Calculated properties

With MACE-MPA-0+D3(BJ) (machine-learned potential), we obtain for Cd3HgTe4 [Amm2] a mixing energy relative to CdTe and HgTe in the P42/mnm structure of 0.165 meV/atom.
Calculations on a substitutional chromium impurity at the niobium site in A15 Nb3Pt (1/24 substitution) with r2SCAN yield a DOS within ~0.4 eV of E_F of 0.981 states/eV per atom, a spin polarisation in the vicinity of the Fermi level of 3.87 %, a net magnetic moment of the simulation cell (spin only) of 3.393 μB and a maximum spin magnetic moment on a single atom of 2.931 μB.
Calculations on the (11-20) surface of HgZn2S3 [P3m1] (7.8 Å film) with PET-OMat-S+D3(BJ) (machine-learned potential) yield a specific surface energy of 0.5 J m-2.
With HSE06, we obtain for Ba2ZnO2Cl2 [C2/m] a calculated width of the largest electronic gap close to E_F of 5.457 eV and a calculated electronic gap between occupied and empty levels of 5.457 eV.
Calculations on the (11-20) surface of CaAgF3 [R3c] (11.9 Å film) with HSE06 yield a specific surface energy of 0.4 J m-2.
Calculations on the (010) surface of KZrSe2F [P21/m] (3.8 Å film) with HISS yield an ionization potential of 6.8 eV.
With TM, we obtain for the (110) surface plane of HfZrGe2 [Pmc2_1] (9.4 Å thick film) a DOS within ~0.2 eV of E_F of 0.606 states/eV per atom.
Calculations on SbPTe3 [C2/m] with r2SCAN+D3(BJ) yield a heat of formation of 0.0 eV per atom.